Simulation summary

Compound & Space group & Case & Theory & Remark & Result \\
\hline
tetragonal Ni2Zr2Sc & P4/mbm, No. 127 & - & r2SCAN & - & density of states within about 0.2 eV of the Fermi energy 0.932 states/eV per atom \\
TlInF3 & C2/m & (110) surface, 8.4 Å film & HSE06 & - & EA 2.80 eV \\
rutile VO2 & P42/mnm & Se substituting for O, 25% Se & PBEsol & - & density of states within about 0.4 eV of the Fermi energy 0.549 states/eV per atom; spin polarization near E_F 64.92 %; net spin magnetization integrated over the cell 2 μB; largest local magnetic moment (spin contribution) 0.995 μB \\
trigonal BiPd2Te3 & P-3m1, No. 164 & point defect I_Te, 1 out of 18 & AM05 & - & density of states within about 0.4 eV of the Fermi energy 0.504 states/eV per atom \\
trigonal Sn7In2(10-10) surface & P-31m, No. 162 & 9.8 Å thick & HSE06 & - & computed band-gap energy 0.00 eV \\
ZrRh5In4 & P4/mmm & (110) surface, 4.6 Å film & HSE06 & doubtful: it includes the strain energy of another functional's geometry & γ_surf 1.36 J m-2 \\
Cd5Hg3S8 & P3m1 & I substituting for S (site 3 of 8), 1 in 24 & HSE06 & doubtful: it includes the strain energy of another functional's geometry & substitutional energy 0.84 eV \\
triclinic RbSb2Se4 & P-1, No. 2 & point defect S_Se (site 3 of 4), 1 out of 24 & TASK & - & computed largest energy gap near the Fermi level 1.866 eV; computed ε(lowest unoccupied) − ε(highest occupied) 1.866 eV \\
monoclinic SbGaSe2Te & Pm, No. 6 & - & HSE06+D3 & - & computed band-gap energy 0.91 eV \\
NaGdSe2 & R-3m & - & PBEsol+D3(BJ)+U+SOC & - & computed band-gap energy 1.33 eV \\
hcp Al & P63/mmc, No. 194 & point defect Li_Al, 6.25% Li doping & LAK & - & density of states within about 0.4 eV of the Fermi energy 0.383 states/eV per atom \\
monoclinic SnGeSSe & Pm, No. 6 & point defect Bi_Ge (next to 2 S and 1 Se), 25% Bi doping & r2SCAN+rVV10 & - & lattice parameter a 4.466 Å; cell length b 3.945 Å; cell length c 11.24 Å; average distance from the impurity site to the 3 nearest atoms 2.904 Å; volume change per atom 2.712 % \\